Calculated properties

Calculations on the (100) surface of In2GaP2As in I-4m2 (4.1 Å film) with HSE06 yield a surface energy σ of 0.5 J m-2.
Calculations on the hexagonal As1 Hf2 (10$\bar{1}$0) surface in #189 (12.5 Å film) with r2SCAN yield a surface energy σ of 1.5 J m-2.
Calculations on a gold dopant on a zinc site in monoclinic Li1 O2 Rb1 Zn1 in #12 (1 in 6) with r2SCAN yield a cell length a of 10.88 Å, a lattice constant b of 3.445 Å, a cell parameter along the c axis of 8.491 Å, an average distance from the dopant site to its 4 nearest neighbors of 2.286 Å and a ΔV$_{atom}$/V$_{atom}$ of 3.919 %.
Calculations on the tetragonal Cd2 Se1 Te1 (110) surface in #122 (6.7 Å film) with BLYP yield an EA of 3.9 eV.
Calculations on trigonal Fr2 I6 Th1 in #164 with r2SCAN yield a ΔE$_{f}$ of -1.8 eV/atom.
With PBEsol, we obtain for Pt substituting for Fe in FeSi in Pm-3m (1 in 16) a density of states within about 0.4 eV of the Fermi energy of 0.692 states/eV per atom, a spin polarization near the Fermi level of 15.28 %, a net spin magnetization integrated over the cell of 1.509 μB and a maximum local spin moment of 0.161 μB.
Calculations on a neutral vacancy on the tin sublattice (site 5 of 5) in triclinic Ge2 Si9 Sn5 in #1 (32-atom cell, from the pure elements) with PBEsol yield a defect formation enthalpy ΔH$_{f}$ of 0.9 eV.
Calculations on monoclinic Cd8 Mg2 S6 Se1 Te3 in #6 with PBEsol+D3(BJ) (remark: doubtful: it includes the strain energy of another functional's geometry) yield a ΔE$_{f}$ of -0.6 eV/atom.
With PBEsol, we obtain for a neutral rhodium-on-yttrium antisite in cubic Ni1 Rh1 Sc1 Y1 in #216 (32-atom cell) a density of states within about 0.4 eV of the Fermi energy of 0.635 states/eV per atom.
With PBEsol, we obtain for rhombohedral Cr1 Fr1 Se2 in #160 a ΔE$_{f}$ of -0.7 eV/atom.
With MACE-MPA-0 (machine-learned potential), we obtain for Ba2In3GaO8 in R-3m a Debye temperature from elastic wave velocities of 275.8 K.
Calculations on tetragonal Cu1 Hf1 Pd1 in #107 with r²SCAN+SOC (remark: doubtful: it includes the strain energy of another functional's geometry) yield a ΔE$_{f}$ of -0.5 eV/atom.
With PBEsol+D3(BJ), we obtain for the tetragonal Al2 As2 Ga3 Sb3 (100) surface in #119 (8.4 Å film) (remark: doubtful: the cells may differ in a second way, such as a distortion that only some of them made, so their differences needn't come from the stated change) an EA of 3.9 eV.
Calculations on F substituting for O in Sr3MgO in Pm-3m (1 in 8) with r2SCAN yield a density of states within about 0.4 eV of the Fermi energy of 0.667 states/eV per atom.
Calculations on the trigonal Bi2 Hf3 P2 Ti1 (11$\bar{2}$0) surface in #156 (7.5 Å film) with r2SCAN yield a WF of 4.2 eV.
Calculations on cubic Eu1 Tl3 in #221 with PBEsol+SOC yield a net magnetization of 1.8 μB/atom.
With evGW0@PBEsol, we obtain for S substituting for O (4-fold site) in BaCa2MgSi2O8 in P-3 (4.17% S) a calculated width of the largest electronic gap close to E$_{F}$ of 6.810 eV and a calculated highest occupied to lowest unoccupied eigenvalue gap of 6.810 eV.
Calculations on tetragonal Al1 Cu2 In1 Te4 in #82 with r2SCAN yield a ΔE$_{f}$ of -0.4 eV/atom.
With HSE06, we obtain for the cubic Co5 Se8 (001) surface in #216 (14.5 Å film) a WF of 5.4 eV.
Calculations on a neutral phosphorus-on-mercury antisite in rhombohedral Cs4 Hg1 P2 in #166 (28-atom cell, from the pure elements) with LDA (remark: doubtful: it includes the strain energy of another functional's geometry) yield a defect formation enthalpy ΔH$_{f}$ of 0.7 eV.
With HSEsol, we obtain for the trigonal O6 Ti2 W1 (10$\bar{1}$0) surface in #162 (8.6 Å film) a maximum local spin moment of 0.697 μB.
Calculations on a cadmium dopant on an aluminum site (next to 2 As and 2 Sb) in orthorhombic Al3 As3 Ga1 Sb1 in #38 (1 in 12) with r2SCAN yield a cell length a of 4.069 Å, a lattice constant b of 8.279 Å, a cell parameter along the c axis of 11.72 Å, an average distance from the dopant site to its 4 nearest neighbors of 2.668 Å and a ΔV$_{atom}$/V$_{atom}$ of 0.862 %.
Calculations on a neutral vacancy on the platinum sublattice in hexagonal Bi1 Pt2 Sb1 in #187 (32-atom cell, from the pure elements) with r2SCAN yield a defect formation enthalpy ΔH$_{f}$ of 0.5 eV.
Calculations on RuCo2Ni2Si10 in I4/mmm with r2SCAN yield a density of states within about 0.4 eV of the Fermi energy of 0.282 states/eV per atom.